We ran HSE06 with spin-orbit coupling on BaIn2BiSb (R-3m) and found that its HSE06+SOC band gap is 0.28 eV and its E$_{inv}$ (HSE06, negative for inverted bands) is -0.88 eV. We ran HSE06 with spin-orbit coupling on Bi$_{4}$As$_{2}$Se$_{3}$ (P$\bar{3}$m1) and found that its HSE06+SOC band gap is 0.08 eV and its E$_{inv}$ (HSE06, negative for inverted bands) is -0.33 eV. We ran HSE06 with spin-orbit coupling on SrAgSb (P63/mmc) and found that its HSE06+SOC band gap is 0.24 eV and its E$_{inv}$ (HSE06, negative for inverted bands) is 0.78 eV. When ZnGa$_{6}$PbAs$_{8}$ (F$\bar{4}$3m) is calculated with HSE06 with spin-orbit coupling, the HSE06+SOC band gap is 0.00 eV and the E$_{inv}$ (HSE06, negative for inverted bands) is -0.18 eV. When SrCaAu$_{2}$As$_{2}$ (P$\bar{3}$m1) is calculated with HSE06 with spin-orbit coupling, the HSE06+SOC band gap is 0.00 eV and the E$_{inv}$ (HSE06, negative for inverted bands) is -0.67 eV. We ran HSE06 with spin-orbit coupling on RbHg$_{2}$Cd$_{2}$As$_{3}$ (Pmmm) and found that its HSE06+SOC band gap is 0.06 eV and its E$_{inv}$ (HSE06, negative for inverted bands) is -0.15 eV. When BaIn2Sb2 (R-3m) is calculated with HSE06 with spin-orbit coupling, the HSE06+SOC band gap is 0.14 eV and the E$_{inv}$ (HSE06, negative for inverted bands) is -0.25 eV. When NaCdBi (Pnma) is calculated with HSE06 with spin-orbit coupling, the HSE06+SOC band gap is 0.00 eV and the E$_{inv}$ (HSE06, negative for inverted bands) is -1.05 eV. When Sr2Au2SbAs (Pmmn) is calculated with HSE06 with spin-orbit coupling, the HSE06+SOC band gap is 0.00 eV and the E$_{inv}$ (HSE06, negative for inverted bands) is -0.28 eV. We ran HSE06 with spin-orbit coupling on SrHgSn (P6$_{3}$mc) and found that its HSE06+SOC band gap is 0.00 eV and its E$_{inv}$ (HSE06, negative for inverted bands) is -1.13 eV. When CdSnGe$_{2}$Te$_{4}$ (P4/mmm) is calculated with HSE06 with spin-orbit coupling, the HSE06+SOC band gap is 0.00 eV. When La2PtBiSb (P-6m2) is calculated with HSE06 with spin-orbit coupling, the HSE06+SOC band gap is 0.00 eV and the E$_{inv}$ (HSE06, negative for inverted bands) is -0.35 eV. We ran HSE06 with spin-orbit coupling on In$_{2}$BiSb (P2/m) and found that its HSE06+SOC band gap is 0.00 eV and its E$_{inv}$ (HSE06, negative for inverted bands) is -0.04 eV. When In$_{3}$SnGeBiAs$_{2}$ (R3m) is calculated with HSE06 with spin-orbit coupling, the HSE06+SOC band gap is 0.00 eV. We ran HSE06 with spin-orbit coupling on Ca$_{3}$Sn (Pm$\bar{3}$m) and found that its HSE06+SOC band gap is 0.00 eV and its E$_{inv}$ (HSE06, negative for inverted bands) is -0.46 eV. We ran HSE06 with spin-orbit coupling on La$_{3}$PtBi$_{2}$Sb (R3m) and found that its HSE06+SOC band gap is 0.00 eV and its E$_{inv}$ (HSE06, negative for inverted bands) is -0.20 eV. We ran HSE06 with spin-orbit coupling on SnGe (Pnnm) and found that its HSE06+SOC band gap is 0.00 eV and its E$_{inv}$ (HSE06, negative for inverted bands) is -0.29 eV. We ran HSE06 with spin-orbit coupling on Ga$_{2}$Sb$_{2}$S (R$\bar{3}$m) and found that its HSE06+SOC band gap is 0.00 eV and its E$_{inv}$ (HSE06, negative for inverted bands) is -0.65 eV.